DFT results

ordered Sn₀.₂₅Ge₀.₇₅O in Pm, #6 by rev-vdW-DF2 -> average of the 3 shortest interatomic distances from the O site 2.014 Å